{"compound": "SrScAgTe3", "space_group": "Cmcm", "method": "evGW@r2SCAN", "calculated minimum vertical band gap [eV]": 2.090}
{"compound": "beryllium cadmium selenide BeCd4Se5", "space_group": "No. 82", "method": "DD-r2SCANH", "calculated minimum vertical band gap [eV]": 2.331}